DFT results

compound, symmetry, case, functional, remark, result
single Cu adatom on one pseudomorphic layer of Al grown on Ru(0001), -, -, RPBE, the same calculation in r2SCAN+rVV10 missed its lab check on metal adatoms; the added element's arrangement is assumed, "Ead, free-atom reference (negative for exothermic adsorption) -2.440 eV"
amorphous In2O3, -, "O atom (bonded to 4 In; 3.05 Å from the defect) at interstitial H (charge -1; as H on metal; nearest metals In at 1.9 Å, In at 2.0 Å, In at 2.9 Å, In at 3.0 Å and In at 3.2 Å)", LAK on r²SCAN geometries, such values missed their lab check; a learned potential made the glass; usually not the lowest form at this charge, electric quadrupole coupling constant C_Q of the O-17 nucleus -3.11 MHz
RhAl, Pm-3m, "free-standing 0.81 nm diameter [111] nanowire, 20 atoms per repeat, as Al10Rh10, 300 K, current along the wire", PBEsol + non-self-consistent spin-orbit coupling on rescaled r²SCAN geometries, not checked against measurements, G_ball 3.44 G₀; G_ballistic/A 0.522 ×10¹⁵ S/m²; ratio of ballistic conductance per cross-sectional area to that of the bulk 1.22; σ/σ_bulk in the constant relaxation time approximation with τ = τ_bulk 0.659
F-43m InP host with tin incorporated at 1.56% of the indium lattice positions (3.1×10²⁰ cm⁻³), -, "periodic array of neutral dopants, at the undoped r2SCAN+rVV10 lattice, no spin-orbit coupling", LAK on r²SCAN geometries, not checked against measurements, host-core-aligned shift of the valence band maximum (VBM) with doping -0.018 eV; spectral weight PKm(k) of the valence band edge state 99 %; projection of the VBM state onto Sn 0.2 %; doping-induced conduction band edge shift (aligned at the host cores) -0.077 eV; Bloch character retained by the conduction band edge 91 %; proportion of the CBM wavefunction residing on Sn 4.2 %
the reaction CH3CHCH* → CH3CCH* + H* on Ni-terminated δ-Ni2Si(100) (axes b < a < c), -, -, harmonic transition-state theory on rev-vdW-DF2, this method missed its lab check on barriers, "lg(k_fwd/s⁻¹) at 200 °C 3.2; lg(k_fwd/s⁻¹) at 300 °C 4.9; lg(k_fwd/s⁻¹) at 400 °C 6.1; log10 of the reverse rate constant in s⁻¹ at 300 °C, per site at unit coverages 6.9"
CO2* → CO* + O* on Mo(110) precovered with 5.3 C/nm², -, 1.12 nm² cell, optB88-vdW//rev-vdW-DF2, the same calculation in rev-vdW-DF2 missed its lab check on clean surfaces' barriers; the surface itself rearranges; the layer rearranges into a lower form than its reference; the layer has a lower arrangement that the search missed, "reverse barrier height, Eb,rev, from products at infinite separation on the surface 1.82 eV"
polar orthorhombic (Pca21) ZrO2, -, "(011) film at -2% biaxial strain, single domain, axis 1 the long one and 3 along the polarization as counted from fluorite", DFT-r2SCAN, not checked against measurements, elastic stiffness C44 86 GPa; elastic stiffness C55 95 GPa; elastic stiffness C66 134 GPa
"Y:HfO2 (polar Pca2_1, 12.5% cation substitution, adjacent cation planes ⊥ a filled in sequence, compensating vacancies on 3.12% of O sites)", -, "stress-free, Hf28Y4O62 cell, lowest unconstrained path found for polarization reversal in 32 formula units", DFT-r2SCAN, not checked against measurements, ΔEsw (switching barrier) 43.9 meV per formula unit
ZB GaAs, -, "nitrogen–vacancy complex (N_As–V_As), charge 0, spin 1/2, about C1 symmetry, nucleus: Ga with 1 N at 2.07 Å and 2 As at 2.56 Å, with the most spin", DFT-HSE06, this charge is never the stable one; the isotropic part lacks core polarization, ⁶⁹Ga isotropic hyperfine coupling 2354 MHz; dipolar hyperfine coupling T(⁶⁹Ga) (A∥ = A_iso + 2T) 64.1 MHz
amorphous HfO2 with 6.7 OH per nm², -, "tetrakis(ethylmethylamido)hafnium adsorbed, 1.19 nm² cell", rev-vdW-DF2//r²SCAN+rVV10, "not checked against measurements; a lower, reacted state exists; crowded by its periodic images; includes a rearrangement of the surface; one patch of a glass that a learned potential made", energy change on adsorption of the intact molecule (negative if bound) -1.80 eV
"(Zn, Zr)-codoped w-AlN with Zn on 8.33% and Zr on 8.33% of cation sites", -, "stress-free, one quasi-random Al40Zn4Zr4N48 cell, single domain", DFT-r2SCAN, not checked against measurements, "e33 piezoelectric coefficient 1.69 C m⁻²; e31 piezoelectric coefficient -0.64 C m⁻²; e15 piezoelectric coefficient -0.32 C m⁻²; e31,eff of a substrate-clamped thin film -1.23 C m⁻²"
the gas-phase dissociative electron attachment e⁻ + H2SO4 → HOSO3⁻ + H, -, parent molecule: sulfuric acid, PBE0-D3(BJ)//ωB97X-D3(BJ), not checked against measurements, 0 K thermochemical limit for the reaction -0.10 eV
ZnInGaO4, "R3m, #160", "gallium vacancies, ordered model, charge -3, no free-carrier scattering, 1e20 defects/cm³, averaged over directions", HSE06 (partly with r²SCAN force constants) + T-matrix and Boltzmann transport, "the same calculation in r2SCAN missed its lab check on dopants that give free carriers; the defect's scattering is probably a little low; the real, disordered material conducts heat much less well; probably a little high, from the phonon mesh; a lower structure may have been missed; this charge state may not be the stable one", suppression of the phonon thermal conductivity at 300 K 30 %; excess thermal resistivity at 300 K 17 m K/kW
a-InGaZnO (In:Ga:Zn = 5:1:6), -, "O atom (bonded to 2 In and 2 Zn at 1.92 to 2.26 Å), defect-free, quenched sample 4", HSE06 on r²SCAN geometries, "such values missed their lab check; a learned potential made the glass; the sign means little, as η is near 1", electric quadrupole coupling constant C_Q of the O-17 nucleus -2.09 MHz
ionizing electron–CF3NF2 collision producing CF3 + NF2⁺ + 2e in the gas phase, -, parent molecule: pentafluoromethylamine, r²SCAN-D4//ωB97X-D3(BJ), -, 0 K thermochemical limit for the reaction 14.06 eV
SiHBr3* dissociation into SiBr3* and H* on the Si-terminated C49-TiSi2(021) surface (a < c < b), -, -, optB88-vdW//rev-vdW-DF2, not checked against measurements, reaction energy at infinite separation of the adsorbed species -0.86 eV
the aqueous cleavage of the Si-O bond of Si(OSiH3)2(CH3)-OSiH3 (a cluster model of a low-k organosilicate) by HF with HCl, -, "3 further explicit waters, etchant at 1 mol/L, its parts already together, associative path", ωB97M-V/SMD//B3LYP-D4, "this method missed its lab check; in ωB97M-V/SMD it lies below a neighboring minimum, so is no barrier from that side", G(TS2) − G(separated reactants) for the Si–O bond-breaking step at 25 °C 50.3 kJ mol⁻¹
gas-phase dissociation MoOCl(NMe2) → MoO(NMe2) + Cl, -, -, B2GP-PLYP-D3(BJ)//ωB97X-D3(BJ), not checked against measurements; a ground state's spin is unsure, bond dissociation energy at 0 K 4.50 eV
clean TiN(100) surface, -, "reaction C3H9Si* + H2 → C3H10Si + H* at a full inhibitor layer of chlorotrimethylsilane (bound by SiMe3Cl → SiC3H9* + Cl*; 2.2 per nm²), 1.78 nm² cell", rev-vdW-DF2//r²SCAN+rVV10, r2SCAN+rVV10 missed its lab check on layers' densities and losses, "transition-state energy relative to the separated reactants 0.71 eV; largest barrier from any local minimum along the path 0.55 eV; reaction energy from the separated reactants to the adsorbed products -0.15 eV; overall reaction energy, separated reactants to separated products 0.65 eV; desorption energy of the gaseous by-product 0.79 eV"
V_O near the a-HfO2/a-InGa3Zn2O8 interface, -, "0.7 Å into the amorphous InGa3Zn2O8 from interface 1, total charge 0, reaction: the O vacancy + H2 → 2 H on its cations", HISS, one path at one site in one model; an end point may not be fully relaxed; may include a change elsewhere in the stack; the products have a lower arrangement; not checked against measurements, "Ea,rev 0.54 eV; reaction energy, ΔE 1.02 eV"
a-InGaZnO (In:Ga:Zn = 2:3:1), -, "O atom (bonded to 1 In, 1 Ga and 1 Zn; 2.75 Å from the defect) at interstitial H (charge +1; as a hydroxyl; nearest metals In at 2.7 Å, In at 2.8 Å, In at 2.9 Å, In at 2.9 Å and In at 3.0 Å)", DFT-r2SCAN, "not checked against measurements; a learned potential made the glass; without the cell's charged background, about 0.2 eV higher per unit of positive charge; with the core hole its sign may differ", "O 1s XPS binding energy shift (initial-state approximation) referenced to the mean of all O sites in the defect-free film -0.38 eV; O 1s binding energy shift in the initial-state approximation, relative to the same atom without the defect 0.07 eV"
the reaction Rh(Me-amd)(CO)2* → Rh(CH3NC(CH2)NCH3)(CO)2* + H* on Si-terminated MnP-type RhSi(011) (axes b < a < c), -, "Me-amd: N,N'-dimethylacetamidinate", RPBE//rev-vdW-DF2, this method puts whole depositions too far uphill, reaction energy at infinite separation of the adsorbed species 0.36 eV
"titanium-doped HfO2 in the polar Pca2_1 phase, Ti on 6.25% of cation sites", -, "(111) film at +1% biaxial strain, one quasi-random Hf30Ti2O64 cell, uniform polarization reversal with oxygen crossing the cation planes, through Pbcm", DFT (LDA), the same calculation in r2SCAN+rVV10 missed its lab check; real films switch at far lower fields, "homogeneous-switching coercive field from the path's steepest slope, forward 17.6 MV/cm; intrinsic coercive field from the maximum slope of the switching path, backward 18.6 MV/cm"
gas-phase dissociation SnMe3(SMe)⁺ → SnMe3⁺ + SMe, -, -, ωB97M-V//ωB97X-D3(BJ), not checked against measurements, dissociation energy at 0 K 1.32 eV